Calculated properties

| compound | case | theory | remark | result |
|---|---|---|---|---|
| pristine Si(001)(2×1) | band of the antisymmetric Si-H stretch of SiH3 bonded to Ge (2 modes per cell) at the reacting site after the step SiH4(g) → SiH3* + H* (at neighbouring atoms of two dimers in one row (bare Ge and bare Ge)), cell area 2.4 nm² | rev-vdW-DF2 | the product may have lower forms | intensity-weighted harmonic frequency ΣI_iω_i/ΣI_i 2158 cm^-1 |
| SiO$_2$ (amorphous, surface OH: 4.1 nm⁻²) | band of the O-H stretch of hydrogen-bonded OH bonded to Si (the higher in wavenumber of 2 such; one mode per cell) at the reacting site before the step O-H* + O-SiCl3* → (O)2SiCl2* + HCl (earlier: SiCl4 binds at O-H and loses Cl as HCl), cell area 1.5 nm² | r2SCAN+rVV10 | such values missed their lab check in r2SCAN+rVV10; one small patch, and a learned potential made the glass | ω$_{harm}$ 3745 cm^-1; harmonic vibrational frequency upon H-to-D isotopic substitution 2726 cm^-1 |